Simulation summary

Ga3AlP2As2 in Cmm2, neutral Al-on-As antisite, 32-atom cell / GGA-PBEsol (remark: doubtful: the moment doesn't fit the electron count, so bands are partly filled on this k-mesh) / total magnetic moment per cell 0.886 μB / highest spin moment of any atom 0.126 μB
1T-NbSe2, niobium-site rhenium, 1/9 substitution / optB86b-vdW (remark: doubtful: it includes the strain energy of another functional's geometry) / substitution energy E_sub 1.51 eV
Zr2Ta3Ge4 in P21/c, (010) surface, 13.9 Å film / r2SCAN+SOC (remark: doubtful: it includes the strain energy of another functional's geometry) / surface energy γ 2.20 J m-2
orthorhombic MgNi2Pd2Ag4 in Immm / EAM (force field) / volume per atom 15.9 Å3/atom
monoclinic AuCu6Sn5 in Pm, neutral tin-on-copper antisite (next to 1 Au, 2 Cu and 5 Sn), 24-atom host supercell, chemical potentials taken from the elemental phases / optB88-vdW (remark: doubtful: it includes the strain energy of another functional's geometry) / ΔE_f 1.33 eV
HfNbMn2 in Fm-3m / mBEEF / D(E) averaged from about 0.2 eV below to about 0.2 eV above E_F 0.683 states/eV per atom / average v_F 4.663 10⁵ m/s / spin polarization near the Fermi level -39.55 % / highest spin moment of any atom 0.275 μB
monoclinic Ba3NF3 (010) surface in P21/m, film thickness 6.0 Å / HISS / electron affinity (EA) 1.62 eV
orthorhombic Cu2SnS2Se (110) surface in Cmc21, film thickness 5.8 Å / WC / valence band maximum below the vacuum level 5.06 eV
tetragonal Cs2IrFCl5 (100) surface in I4mm, film thickness 7.1 Å / HSE / electron affinity (EA) 5.36 eV
trigonal Sb2Te3 in P-3m1, isolated sheet, 1-layer / HISS / calculated lowest direct band-gap energy E_dir 1.254 eV
cubic FePd7 in Fm-3m, iron-site ruthenium, 1/4 substitution / LDA (remark: doubtful) / D(E) averaged from about 0.4 eV below to about 0.4 eV above E_F 1.398 states/eV per atom / spin polarization near the Fermi level -14.82 % / total magnetic moment per cell 14.44 μB / highest spin moment of any atom 3.272 μB
orthorhombic ordered LaZn2In0.5Ga0.5 in Pmm2 / SevenNet-0 (machine-learned potential) / volume per atom 21.6 Å3/atom
D019 WIr3 in P63/mmc / optB86b-vdW / D(E) averaged from about 0.4 eV below to about 0.4 eV above E_F 0.568 states/eV per atom
α-quartz SiO2 in P3221, silicon-site rhenium, 1/9 substitution / r2SCAN0 / calculated largest gap near E_F 3.832 eV / calculated energy gap between occupied and unoccupied states 3.832 eV / total magnetic moment per cell 1 μB; vs measured: undoped SiO2 (quartz, P3121): band gap = 9.0 eV (approximate)
tetragonal ZrS in P4/nmm / optB88-vdW / D(E) averaged from about 0.4 eV below to about 0.4 eV above E_F 0.631 states/eV per atom
La6RhCo2 in P-31m / rMS-RPBEl / D(E) averaged from about 0.2 eV below to about 0.2 eV above E_F 0.875 states/eV per atom